Computed values

Pd₅Rh (110) [P4/mmm, tetragonal] (7.7 Å thick layer) was studied in vdW-DF-cx (remark: doubtful: it includes the strain energy of another functional's geometry), where its surface energy equals 2.21 J/m2.
Sr at the La position (SrLa) (16-fold site) in La₂Pd₅Zn₂ [P4/mmm, tetragonal] (substitution level 1/8) was studied in r2SCAN meta-GGA, where its density of states within about 0.4 eV of the Fermi level equals 0.393 states/eV per atom.
Au4Sn3Sb [Pmm2] was studied in DFT (PBEsol), where its volume equals 21.7 Å³/atom.
Within HSE06 hybrid DFT, neutral interstitial Si (Siᵢ) in BLaO₅Si stillwellite [P3₁, trigonal] (supercell of 24 atoms) is found to have a calculated widest gap near the Fermi level of 3.541 eV and a calculated gap between filled and empty levels of 3.541 eV.
Within r2SCAN+D3(BJ), an isolated sheet of Mo₂SSe₂Te [C2/m, monoclinic] (layer count 1) is found to have a calculated smallest direct gap of 1.523 eV.
Within DFT (PBEsol), AgZn₄ (001) [C2/m, monoclinic] (5.5 Å thick layer) (remark: doubtful) is found to have a density of states within about 0.2 eV of the Fermi level of 0.340 states/eV per atom.
Within HSE06 hybrid DFT, Al₃FeSi₂Zr₃ (10-10) [P-62m, hexagonal] (11.4 Å thick layer) (remark: doubtful: it includes the strain energy of another functional's geometry) is found to have a surface energy of 1.57 J/m2.
Within HSE06 hybrid DFT, Nb₅Ru₃ [P4/mmm, tetragonal] is found to have a density of states within about 0.4 eV of the Fermi level of 0.816 states/eV per atom.
CuO₆PtSr₃ [C2/c, monoclinic] was studied in LDA+U (remark: not the ground state), where its largest spin moment on one atom equals 0.583 μB.
Within optB86b-vdW, a neutral S vacancy (site 2 of 3) in a sheet of Hf2PtS3Se3 (27-atom cell, from the pure elements) (remark: doubtful: it includes the strain energy of another functional's geometry) is found to have a defect formation energy of 2.00 eV.
In experiments on Ge3Y5 (P63/mcm), a = 8.47, c = 6.35 Å (hexagonal). Within r2SCAN meta-GGA, Ge₃Y₅ [P6₃/mcm, hexagonal] is found to have a lattice constant a of 8.496 Å and a lattice constant c of 6.443 Å.
Pb at the Ni position (PbNi) in Ni₂Si₂Zr [I4/mmm, tetragonal] (substitution level 1/10) was studied in HSE06 hybrid DFT, where its substitution energy equals 4.43 eV.
Within DFT (PBEsol), a neutral Se monovacancy (VSe) in Mn₃Rb₂Se₄ [Ibam, orthorhombic] (relative to the pure elements, supercell of 36 atoms) (remark: not the ground state) is found to have a defect formation energy of 3.14 eV.
InTa₃ (110) [P4/mmm, tetragonal] (7.2 Å thick layer) was studied in r2SCAN+D3(BJ), where its density of states within about 0.2 eV of the Fermi level equals 0.836 states/eV per atom.
Cu3Al2InSe6 [C2] was studied in TASK, where its hole mass (harmonic mean over directions) equals 0.631 m_e.
Within HSE06 hybrid DFT, Cr₂GaSe₈V₂ (110) [Imm2, orthorhombic] (5.0 Å thick layer) is found to have a largest spin moment on one atom of 3.141 μB.